r²SCAN gives Al3NiPt (space group P3m1) a density of electronic states g(E) within roughly 0.2 eV on either side of the Fermi level of 0.192 states/eV per atom, a polycrystalline shear modulus in the Voigt-Reuss-Hill approximation of 88.22 GPa, a Young's modulus (Voigt–Reuss–Hill average) of 222.3 GPa, an elastic constant C$_{11}$ of 254.7 GPa, an elastic constant C$_{12}$ of 99.14 GPa and an elastic constant C$_{13}$ of 92.25 GPa.
PBEsol gives LuNbO4 (space group I41/a) (on the lattice of LuBiO4) a m$_h$* (harmonic average over directions) of 2.163 m_0.
SevenNet-0 (machine-learned potential) predicts that monoclinic Hf$_5$ZrN$_2$ (space group C2, monoclinic) (remark: without LO-TO splitting) has an ω$_{max}$(Γ) of 485 cm-1.
M08-HX predicts that triclinic GaSe$_2$ (space group P1, triclinic) (uniaxial strain ε = +2.4% along [100]) has a calculated lowest direct band-gap energy E$_{dir}$ of 4.090 eV.
r²SCAN gives tetragonal Ta$_5$VPt$_2$ (space group P$\bar{4}$m2, tetragonal) (AFM stacking of FM (100) layers) (remark: doubtful: it includes the strain energy of another functional's geometry) an energy relative to the solution obtained from ferromagnetic initial spins of 41.36 meV per V atom.
rev-vdW-DF2 predicts that monoclinic Hf$_2$STe$_3$ (space group C2/m, monoclinic) ((100) biaxial strain, ε = +1%) has a calculated bandgap energy of 0.00 eV.
In the lab, Fe (fcc, Fm-3m) shows an ordered moment of 0.7 μB (for Fe, metastable fcc phase). r²SCAN predicts that hcp Fe (space group P63/mmc) (spins up-up-down) has a density of electronic states g(E) within roughly 0.4 eV on either side of the Fermi level of 0.966 states/eV per atom, a spin polarisation of the electronic states near the Fermi level of -20.50 % and a largest on-site spin moment of 2.820 Bohr magnetons.
r²SCAN gives rhombohedral La$_3$Cu$_7$Pd$_2$ (space group R$\bar{3}$m, rhombohedral) a density of electronic states g(E) within roughly 0.4 eV on either side of the Fermi level of 0.543 states/eV per atom.
r²SCAN gives tetragonal LuPdSn$_2$ (space group P4/nmm, tetragonal) (remark: without LO-TO splitting) an ω$_{max}$(Γ) of 171 cm-1.
HSE06+BSE predicts that rhombohedral ZnSnCl$_6$ (space group R$\bar{3}$, rhombohedral) has a binding energy E$_b$ of the lowest-energy direct exciton of 0.520 eV, an optical gap (lowest bright exciton) of 2.642 eV and a refractive index at λ = 589 nm from the Bethe–Salpeter equation of 2.246.
PBEsol gives orthorhombic AuIn$_2$ (space group Pnma, orthorhombic) ((001) biaxial strain, ε = -3%) a density of electronic states g(E) within roughly 0.4 eV on either side of the Fermi level of 0.360 states/eV per atom and an average in-plane stress (σ$_{xx}$ + σ$_{yy}$)/2 (tensile > 0) of -2.503 GPa.
PBEsol gives MgHg4S5 (space group P3m1) (-3% uniaxial strain along [1-100]) an energy difference ΔE with respect to the unstrained lattice of 3.014 meV atom⁻¹ and a uniaxial stress σ (positive in tension) of -1.252 GPa.
HISS predicts that cubic CsKMoBr$_6$ (space group F$\bar{4}$3m, cubic) (lattice fixed to that of CsKUBr$_6$) has a calculated bandgap energy of 0.00 eV.
PBEsol gives orthorhombic Ti$_2$Nb$_2$CoAl$_7$ (space group Imm2, orthorhombic) a cell volume per atom of 15.1 Å3/atom.
PBEsol predicts that orthorhombic MoAu$_5$ (space group Cmmm, orthorhombic) (remark: not the ground state) has a cell volume per atom of 16.8 Å3/atom.
BLYP predicts that cubic IrGe$_2$ (space group Fm$\bar{3}$m, cubic) (remark: without LO-TO splitting) has an ω$_{max}$(Γ) of 153 cm-1.